First-principles data

- CH3C adsorbed on Mo(111), surface cell area 1.2 nm²: rev-vdW-DF2 (remark: at best metastable in rev-vdW-DF2) mean formation energy per adsorbate at 10.0 per nm², against CH4(g) and H2(g) 1.67 eV, mean formation energy per adsorbate at 10.8 per nm², against CH4(g) and H2(g) 1.84 eV
- adlayer of atomic Si on Si-terminated hexagonal MoSi2(10-11), surface cell area 1.07 nm²: optB88-vdW//rev-vdW-DF2 (remark: not checked against measurements) mean formation energy per adsorbate at 0.9 per nm², against SiH4(g) and H2(g) -0.45 eV, mean formation energy per adsorbate at 3.7 per nm², against SiH4(g) and H2(g) -0.32 eV, mean formation energy per adsorbate at 5.6 per nm², against SiH4(g) and H2(g) -0.17 eV, mean formation energy per adsorbate at 7.5 per nm², against SiH4(g) and H2(g) -0.13 eV, mean formation energy per adsorbate at 9.4 per nm², against SiH4(g) and H2(g) -0.08 eV, mean formation energy per adsorbate at 11.2 per nm², against SiH4(g) and H2(g) -0.06 eV
- adlayer of TiCp on Si-terminated C49-TiSi2(021) (axes a < c < b), surface cell area 1.36 nm²: rev-vdW-DF2 (remark: not checked against measurements; at best metastable in rev-vdW-DF2) average formation energy per adsorbate at a coverage of 4.4 nm⁻², relative to bulk Ti and gas-phase CH4 and H2 4.04 eV
- OH(ads) on tetragonal WSi2(112), Si termination, surface cell area 1.24 nm²: r2SCAN+rVV10//rev-vdW-DF2 (remark: not checked against measurements) mean formation energy per adsorbate at 0.8 per nm², against H2O(g) and H2(g) -1.54 eV, mean formation energy per adsorbate at 2.4 per nm², against H2O(g) and H2(g) -1.50 eV, mean formation energy per adsorbate at 4.8 per nm², against H2O(g) and H2(g) -1.46 eV
- P-covered Ru(0001) surface (atomic P adlayer), surface cell area 1.02 nm²: RPBE//rev-vdW-DF2 mean formation energy per adsorbate at 13.8 per nm², against PH3(g) and H2(g) -0.96 eV, mean formation energy per adsorbate at 15.7 per nm², against PH3(g) and H2(g) -0.74 eV
- C2H5 adsorbed on Rh(111), surface cell area 1.01 nm²: optB88-vdW//rev-vdW-DF2 (remark: a forced packing, past saturation) mean formation energy per adsorbate at 9.9 per nm², against CH4(g) and H2(g) 2.07 eV
- an adlayer of Cp on Si-terminated CoSi2(111), 1.12 nm² cell: rev-vdW-DF2 (remark: not checked against measurements; lies above a mixture of thinner and denser layers in rev-vdW-DF2; the thin slab's top layer has slid) mean formation energy per adsorbate at 4.5 per nm², against CH4(g) and H2(g) 5.93 eV
- SiCl adlayer on the Si-terminated RhSi(011) surface (MnP-type structure, axes b < a < c), surface cell area 1.58 nm²: r2SCAN+rVV10//rev-vdW-DF2 (remark: not checked against measurements; at best metastable in rev-vdW-DF2) adlayer energy of formation normalized per adsorbate, 11.4 adsorbates per nm², reference gases SiH4, HCl and H2 -1.11 eV
- an adlayer of CN on Ru/Si-terminated CsCl-type RuSi(110), 0.97 nm² cell: optB88-vdW//rev-vdW-DF2 (remark: not checked against measurements; the surface itself rearranges; at best metastable in rev-vdW-DF2; a forced packing, past saturation) adlayer energy of formation normalized per adsorbate, 14.4 adsorbates per nm², reference gases CH4, NH3 and H2 3.66 eV
- an adlayer of BH on Ir(111), 1.03 nm² cell: r2SCAN+rVV10//rev-vdW-DF2 mean formation energy per adsorbate at 1.0 per nm², against BH3(g) and H2(g) -2.37 eV, mean formation energy per adsorbate at 3.9 per nm², against BH3(g) and H2(g) -2.34 eV, mean formation energy per adsorbate at 7.8 per nm², against BH3(g) and H2(g) -2.32 eV, mean formation energy per adsorbate at 9.7 per nm², against BH3(g) and H2(g) -2.30 eV, mean formation energy per adsorbate at 11.6 per nm², against BH3(g) and H2(g) -2.26 eV, mean formation energy per adsorbate at 13.6 per nm², against BH3(g) and H2(g) -2.24 eV
- adsorbed layer of CH3O on Si-terminated Mo5Si3(110), surface cell area 1.01 nm²: optB88-vdW//rev-vdW-DF2 (remark: not checked against measurements; the surface itself rearranges) adlayer energy of formation normalized per adsorbate, 9.9 adsorbates per nm², reference gases CH4, H2O and H2 0.29 eV
- atomic O adsorbed on Si-terminated IrSi(011) (axes b < a < c), surface cell area 1.57 nm²: RPBE//rev-vdW-DF2 (remark: not checked against measurements; lies above a mixture of thinner and denser layers in rev-vdW-DF2) integral formation energy per adsorbate at 2.5 nm⁻², referred to gaseous O2 -1.87 eV
- SiH adsorbed on Pt(111), surface cell area 1.29 nm²: RPBE//rev-vdW-DF2 (remark: the surface itself rearranges) mean formation energy per adsorbate at 7.0 per nm², against SiH4(g) and H2(g) -1.56 eV
- an adlayer of CHC on Ni/Si-terminated NiSi(111), 1.16 nm² cell: optB88-vdW//rev-vdW-DF2 (remark: not checked against measurements; the surface itself rearranges; lies above a mixture of thinner and denser layers in rev-vdW-DF2) mean formation energy per adsorbate at 7.8 per nm², against CH4(g) and H2(g) 3.43 eV
- atomic F adlayer on Al-terminated RuAl(100), surface cell area 1.07 nm²: r2SCAN+rVV10//rev-vdW-DF2 (remark: not checked against measurements; the surface itself rearranges; may be far too high, as forms that rebuild the surface were set aside) integral formation energy per adsorbate at 20.5 nm⁻², referred to gaseous F2 -4.13 eV, integral formation energy per adsorbate at 21.4 nm⁻², referred to gaseous F2 -4.06 eV
- CH3O-covered N/Ti-terminated TiN(100), surface cell area 1.07 nm²: rev-vdW-DF2 (remark: not checked against measurements) adlayer energy of formation normalized per adsorbate, 9.3 adsorbates per nm², reference gases CH4, H2O and H2 0.05 eV, adlayer energy of formation normalized per adsorbate, 10.2 adsorbates per nm², reference gases CH4, H2O and H2 0.20 eV, adlayer energy of formation normalized per adsorbate, 11.2 adsorbates per nm², reference gases CH4, H2O and H2 0.32 eV